Sc2Pd3Pt [R-3m]
functional: SevenNet-l3i5 (machine-learned potential)
enthalpy of formation: -0.76 eV per atom

Hf5NbAu2 [P-4m2]
functional: r2SCAN+rVV10
enthalpy of formation: -0.30 eV per atom

MgCu2GeTeSe3 [Cm]
functional: HSE
enthalpy of formation: -0.56 eV per atom

In5P2As2Sb [Cm]
functional: optPBE-vdW
enthalpy of formation: -0.18 eV per atom

Cd2SePo [I-42d]
functional: HSE
enthalpy of formation: -0.58 eV per atom

Hf4PdPt3Ge4 [P-43m]
functional: OFR2
enthalpy of formation: -0.96 eV per atom

MgCdGe2BiAs3 [P1]
functional: LDA
enthalpy of formation: -0.07 eV per atom

Sn5Ge4Pb3 [Cm]
functional: GGA-PBEsol
enthalpy of formation: 0.18 eV per atom

K2InBr5 [C2]
functional: r²SCAN
enthalpy of formation: -1.61 eV per atom

Hf2ZrVN4 [Pmm2]
functional: r²SCAN
enthalpy of formation: -1.61 eV per atom

Ga3AlN2P2 [Cmm2]
functional: HSE
enthalpy of formation: -0.40 eV per atom

CaF2 [P42/mnm]
functional: AM05
remark: doubtful: it includes the strain energy of another functional's geometry
enthalpy of formation: -3.83 eV per atom
observed: CaF2 (Fm-3m): formation enthalpy = -290.3 kcal/mol

Cs2KMoBr3F3 [Fmm2]
functional: r²SCAN
enthalpy of formation: -2.26 eV per atom

β-PbO
functional: r²SCAN
remark: doubtful: it includes the strain energy of another functional's geometry
enthalpy of formation: -1.33 eV per atom
observed: formation enthalpy = -217.3 kJ/mol, or -1.126 eV/atom (massicot (yellow), 298.15 K)

WMo2 [Fmmm]
functional: PET-OMAD-S (machine-learned potential)
enthalpy of formation: 0.00 eV per atom

In3GaSb4 [Pm]
functional: WC
remark: doubtful: it includes the strain energy of another functional's geometry
enthalpy of formation: -0.07 eV per atom

Cr2Ta2C3 [C2/m]
functional: MS-PBEl
remark: doubtful: it includes the strain energy of another functional's geometry
enthalpy of formation: -0.29 eV per atom

Mg2Ir2Al [Immm]
functional: HSE
remark: doubtful: it includes the strain energy of another functional's geometry
enthalpy of formation: -0.59 eV per atom

Zr2MoN [Immm]
functional: LAK
remark: doubtful: it includes the strain energy of another functional's geometry
enthalpy of formation: -0.66 eV per atom

MoNiCu2 [P4mm]
functional: RPA@r2SCAN
enthalpy of formation: 0.09 eV per atom

AlSiTe [R-3m]
functional: r2SCAN+rVV10
enthalpy of formation: -0.29 eV per atom

Sc2HfSe4 [Cmmm]
functional: SevenNet-0 (machine-learned potential)
enthalpy of formation: -1.58 eV per atom

ZnTaPt2 [Pmm2]
functional: optB88-vdW
remark: doubtful: it includes the strain energy of another functional's geometry
enthalpy of formation: -0.53 eV per atom

Ca3LaPd2Zn4 [C2]
functional: GGA-PBEsol
enthalpy of formation: -0.46 eV per atom

Pb4Se2STe [Cm]
functional: r2SCAN+rVV10+SOC
enthalpy of formation: -0.52 eV per atom

K4AuICl2 [P2/m]
functional: SOGGA
remark: doubtful: it includes the strain energy of another functional's geometry
enthalpy of formation: -1.32 eV per atom

Ag2HgZrTe4 [I-42m]
functional: LDA
remark: doubtful: it includes the strain energy of another functional's geometry
enthalpy of formation: -0.19 eV per atom

BeHg3Se2Te2 [Pmm2]
functional: r2SCAN+rVV10
enthalpy of formation: -0.25 eV per atom

V3Al4 [Immm]
functional: MS-PBEl
enthalpy of formation: -0.12 eV per atom

YVO4 [I41/amd]
functional: r²SCAN
enthalpy of formation: -3.30 eV per atom

Rb2K2SeS [Pmn21]
functional: mBEEF
enthalpy of formation: -1.23 eV per atom

Cs2Au2Te5Se [C2]
functional: GGA-PBEsol
enthalpy of formation: -0.40 eV per atom